DFT results

When monoclinic Ag2Zn8Al (space group C2/m) is calculated with r2SCAN, the volume per atom is 14.9 Å³ per atom.